Calculated properties

r2SCAN+rVV10 run on β-ZrF4(100), ligand transfer F* + TiBr4 → Br* + TiFBr3, which hands Br to a top Zr atom (originally bonded to 6 F), 1.54 nm² cell finished: new Br–Zr bond length in the product = 2.47 Å